Computed values

Q: What does r2SCAN+rVV10 give for HCOOH adsorbed on Ge(100)-(2×1), with one Cl on each dimer atom (coverage 0.78 per nm², intact) (remark: not checked against measurements)?
A: The E_ad (negative values indicate attraction to the surface) is -0.53 eV.